{"formula": "Ba2SrLa4O9", "sg": "R3", "xc": "WC", "remark": "doubtful: it includes the strain energy of another functional's geometry", "energy of mixing from Ba3La4O9 and Sr3La4O9 in the R3 structure [meV/atom]": -0.969}